Simulation summary

## Al3Sc [Pm-3m], randomly placed Cu atoms on Al sites, 2.9 per 100 lattice sites, or 4% of the Al sites
PBEsol results
typical nearest-neighbour Cu–Cu separation: 5.17 Å
typical nearest-neighbor distance from Cu to Sc: 2.89 Å
typical nearest-neighbor distance from Cu to Al: 2.78 Å
typical nearest-neighbour Sc–Sc separation: 4.03 Å
typical nearest-neighbor distance from Sc to Al: 2.86 Å
typical nearest-neighbour Al–Al separation: 2.86 Å